Computed values

monoclinic CuGeS3 in P21/m, #11 was studied in PBEsol+DMFT, where its long-time d-shell moment in the paramagnet (maximum over sites) equals 0.051 Bohr magnetons, its maximum equal-time d-shell moment equals 0.504 Bohr magnetons and its quasiparticle mass renormalisation equals 1.035.

Y2Mo2O7 in Fd-3m was studied in PBEsol+DMFT, where its long-time d-shell moment in the paramagnet (maximum over sites) equals 1.677 Bohr magnetons, its maximum equal-time d-shell moment equals 2.149 Bohr magnetons and its quasiparticle mass renormalisation equals 4.215.

Within PBEsol+DMFT, cubic ordered Ba0.5Ca0.5Ta0.5Nb0.5O3 in F-43m, #216 is found to have a long-time d-shell moment in the paramagnet (maximum over sites) of 0.289 Bohr magnetons, a maximum equal-time d-shell moment of 1.565 Bohr magnetons and a quasiparticle mass renormalisation of 1.243.

trigonal Co9AuSn2 in P-3m1, #164 was studied in PBEsol+DMFT, where its long-time d-shell moment in the paramagnet (maximum over sites) equals 1.733 Bohr magnetons and its maximum equal-time d-shell moment equals 1.907 Bohr magnetons.

cubic Mn2CoIn in F-43m, #216 ((001)-plane biaxial strain: +2.4%) was studied in PBEsol+DMFT, where its long-time d-shell moment in the paramagnet (maximum over sites) equals 3.338 Bohr magnetons and its maximum equal-time d-shell moment equals 3.544 Bohr magnetons.

cubic ScCu7O12 in Im-3, #204 ((110)-plane biaxial strain: -1.5%) was studied in PBEsol+DMFT, where its long-time d-shell moment in the paramagnet (maximum over sites) equals 0.152 Bohr magnetons, its maximum equal-time d-shell moment equals 0.995 Bohr magnetons and its quasiparticle mass renormalisation equals 1.357.

Within PBEsol+DMFT, orthorhombic Cr4Cu2CN in Pmm2, #25 (-1.5% axial strain in the [001] direction) (remark: doubtful: differences from other cells or methods may come from unequal k-meshes, smearings or other settings) is found to have a long-time d-shell moment in the paramagnet (maximum over sites) of 0.866 Bohr magnetons, a maximum equal-time d-shell moment of 2.257 Bohr magnetons and a quasiparticle mass renormalisation of 1.602.

Ca2Ti2O5 in P4/mmm was studied in PBEsol+DMFT, where its long-time d-shell moment in the paramagnet (maximum over sites) equals 0.151 Bohr magnetons, its maximum equal-time d-shell moment equals 1.321 Bohr magnetons and its quasiparticle mass renormalisation equals 1.252.

Ni2SnSb in P-6m2 was studied in PBEsol+DMFT, where its long-time d-shell moment in the paramagnet (maximum over sites) equals 0.064 Bohr magnetons, its maximum equal-time d-shell moment equals 0.963 Bohr magnetons and its quasiparticle mass renormalisation equals 1.231.

Within PBEsol+DMFT, hexagonal Co3GeTe2 in P63/mmc, #194 is found to have a long-time d-shell moment in the paramagnet (maximum over sites) of 0.400 Bohr magnetons, a maximum equal-time d-shell moment of 1.458 Bohr magnetons and a quasiparticle mass renormalisation of 1.570.

tetragonal BaNiIrSi2 in I-4m2, #119 was studied in PBEsol+DMFT, where its long-time d-shell moment in the paramagnet (maximum over sites) equals 0.083 Bohr magnetons, its maximum equal-time d-shell moment equals 0.983 Bohr magnetons and its quasiparticle mass renormalisation equals 1.086.

Ti2Cu3 in Cmcm (+3% shear strain between [001] and [100]) was studied in PBEsol+DMFT, where its long-time d-shell moment in the paramagnet (maximum over sites) equals 0.425 Bohr magnetons, its maximum equal-time d-shell moment equals 1.714 Bohr magnetons and its quasiparticle mass renormalisation equals 1.395.